Simulation summary

Crystal & Space group & Theory & Bulk modulus [GPa] \\
\hline
Ca$_2$SnSe$_4$ & Pnma, No. 62 & r²SCAN+rVV10 & 37 \\
monoclinic technetium dioxide & - & r²SCAN & 207 \\